Computed values

Ag₂LaZn₂(100) surface in I4/mmm, 6.4 Å thin film
functional: GGA-PBEsol
surface energy: 1.0 J/m^2

La3Pd2NiSn3 in P-62m, (10-10) surface, 13.1 Å film
functional: SevenNet-0 (machine-learned potential)
surface energy: 0.8 J/m^2

AlLa₃Zn₂(110) surface in P4/mmm, 7.8 Å thin film
functional: BEEF-vdW
remark: doubtful: it includes the strain energy of another functional's geometry
surface energy: 0.9 J/m^2

Au₃Sb₂(010) surface in Pbam, 8.4 Å thin film
functional: MACE-MPA-0 (machine-learned potential)
surface energy: 0.3 J/m^2